Simulation summary

## α-aluminum(III) oxide (R-3c), N–C complex (N$_{O}$–C$_{O}$), charge +2, spin 1/2, about C1 symmetry, nucleus: Al with 5 O at 1.84 to 1.99 Å and 1 C at 2.15 Å, 2.15 Å from the atom with the most spin
PBEsol on HSE06 geometries results
remark: the isotropic part lacks core polarization
isotropic component of the aluminum-27 hyperfine interaction: 39.9 MHz
²⁷Al anisotropic hyperfine constant b (A∥ = a + 2b): 6.36 MHz

## sinoite (disilicon dinitride oxide), vacancy–Al complex (Va$_{O}$–Al$_{Si}$), charge 0, spin 1/2, about C1 symmetry, nucleus: Al with 3 N at 1.79 to 1.80 Å, part of the defect, 3.14 Å from the atom with the most spin
PBEsol on HSE06 geometries results
remark: this charge is never the stable one; the isotropic part lacks core polarization
isotropic component of the aluminum-27 hyperfine interaction: 84.3 MHz
²⁷Al anisotropic hyperfine constant b (A∥ = a + 2b): 11.8 MHz

## wurtzite AlN (P63mc), As on N's site, charge +2, spin 1, about Cs symmetry, nucleus: Al with 3 N at 1.83 to 1.85 Å and 1 As at 2.37 Å, 2.37 Å from the atom with the most spin, mean of 2 alike
r2SCAN on HSE06 geometries results
remark: the isotropic part lacks core polarization
isotropic component of the aluminum-27 hyperfine interaction: -6.59 MHz
²⁷Al anisotropic hyperfine constant b (A∥ = a + 2b): 4.73 MHz